First-principles data

DFT-r2SCAN predicts that Pt₁₄AuIn (Amm2) has a Fermi-level density of states of 1.38 per eV per atom.

DFT-r2SCAN gives CaPt₅P₂ (Immm) a Fermi-level density of states of 0.55 per eV per atom.

r²SCAN+U gives Ag₃Cu₄F₁₂ (C2/m) a Fermi-level density of states of 0.57 per eV per atom.

DFT-r2SCAN predicts that ZnSi₂P₃ (Imm2) has a Fermi-level density of states of 0.17 per eV per atom.

DFT-r2SCAN gives Mg₄RhSn₂ (Cmmm) a Fermi-level density of states of 0.28 per eV per atom.

DFT-r2SCAN gives Ca₃Rh₂Pd₂As₄ (P3̄m1) a Fermi-level density of states of 0.51 per eV per atom.

DFT-r2SCAN predicts that Sc4RhCu2Ag (R-3m) has a Fermi-level density of states of 0.71 per eV per atom.

DFT-r2SCAN gives ZrCoZn3 (P21/m) a Fermi-level density of states of 0.49 per eV per atom.

DFT-r2SCAN predicts that Hf3IrGa3 (Cmcm) has a Fermi-level density of states of 0.51 per eV per atom.

DFT-r2SCAN gives SmFeC₂ (Amm2) a Fermi-level density of states of 0.022 per eV per atom.

DFT-r2SCAN predicts that Sc₆AgAl₅ (Cmmm) has a Fermi-level density of states of 0.52 per eV per atom.

DFT-r2SCAN gives Ag₃SeF₈ (C222) a Fermi-level density of states of 0.50 per eV per atom.